Calculated properties

Within PBEsol, TiWO<sub>4</sub> [Cmmm] (-1.5% biaxial strain in the (100) plane, other dimensions held) is found to have a calculated band gap of 0.00 eV.

Cu<sub>5</sub>Na<sub>3</sub>O<sub>4</sub> [Cm] (-2.4% biaxial strain in the (001) plane) was studied in PET-OMat-S+D3(BJ) (machine-learned potential), where its cell volume per atom equals 13.3 Å³ per atom.

GaSc<sub>4</sub>N<sub>5</sub> [R-3m] was studied in MACE-MPA-0 (machine-learned potential), where its cell volume per atom equals 11.1 Å³ per atom.

Pb<sub>3</sub>Sn<sub>2</sub>Si<sub>3</sub> [R3m] was studied in LDA, where its cell volume per atom equals 30.5 Å³ per atom.